Simulation summary

## Ba$_5$Bi$_2$O$_2$ (No. 123), As-for-Bi substitution (12-fold site), on 1 of 8 sublattice sites
GW (G0W0 from r²SCAN) results
computed max. energy gap near E$_F$: 0.816 eV
computed HOMO-LUMO gap: 0.816 eV

## Sr$_3$Ag$_3$Zn$_7$Ga (No. 2), middle pair
HSE12s results
remark: doubtful: it includes the strain energy of another functional's geometry
pair interaction energy (negative = attractive): 0.012 eV

## Pb$_4$SnSe$_5$ (100) (No. 12), 12.4 Å thin film
N12 results
ionization energy: 4.3 eV

## FrK$_2$Ag$_2$AuBi$_2$ (No. 12)
GGA-PBEsol results
B$_0$: 20 GPa

## Ti$_5$Te (No. 65)
PBEsol+DMFT results
largest long-lived d-shell local moment in the paramagnetic state: 0.616 Bohr magnetons
max. instantaneous d moment: 1.766 Bohr magnetons
m*/m$_{band}$: 1.366

## MnFe$_3$PtNi$_3$ (110) (No. 99), 5.5 Å thin film
GGA-PBEsol results
near-Fermi-level density of states (DOS, window half-width ≈ 0.2 eV): 0.915 states/eV per atom
spin polarization ratio near the Fermi energy: -48.71 %
largest atomic spin magnetic moment: 3.830 Bohr magnetons

## CaPtP (No. 194)
HSE results
remark: doubtful: it includes the strain energy of another functional's geometry
heat of formation: -1.2 eV atom⁻¹

## RuRh$_4$ (10$\bar{1}$1) (No. 166), 9.2 Å thin film
r²SCAN+SOC results
near-Fermi-level density of states (DOS, window half-width ≈ 0.2 eV): 1.365 states/eV per atom